Simulation summary

compound; system; theory; remark; result
OH-terminated α-cristobalite SiO2(101) bearing 4.9 single Si–OH groups per square nanometer; "Hf atom (in C6H20GeHfN3O3; bonded to 3 N and O, and to O of the surface) of the adsorbed product of the step Ge-O-H* + Hf(NMe2)4 → Ge-O-Hf(NMe2)3* + HNMe2 (earlier: GeCl4 binds at O-H and loses Cl as HCl, then H2O replaces the grafted group's Cl with OH, releasing HCl (three times)), coverage 0.61 × 10¹⁴ cm⁻²"; r2SCAN+rVV10; the product may have lower forms; "minimum bond distance r_min(Hf–N) 2.03 angstrom; longest Hf–N bond 2.09 angstrom; length of the Hf–O bond 2.03 angstrom; Hf(adsorbate)-O(surface) bond distance 2.38 angstrom; height z (z = 0 at the top heavy atom of the adsorbate-free surface) 2.1 angstrom"
hydroxylated monoclinic HfO2 (-111) facet with 2.3 terminal OH and 2.3 μ-OH groups per nm²; "Hf atom (in C9H17HfN2; bonded to 2 N and 5 C, and to 2 O of the surface) of the adsorbed product of the step O-H* + HfCp(NMe2)3 → O-Hf(C5H5)(NMe2)2* + HNMe2, coverage 0.76 × 10¹⁴ cm⁻²"; r2SCAN+rVV10; the product may have lower forms; "minimum bond distance r_min(Hf–N) 2.21 angstrom; longest Hf–N bond 2.24 angstrom; minimum bond distance r_min(Hf–C) 2.57 angstrom; longest Hf–C bond 2.61 angstrom; d_min(Hf_ads–O_surf) 1.94 angstrom; maximum bond length r_max(Hf–O_surf) 2.20 angstrom"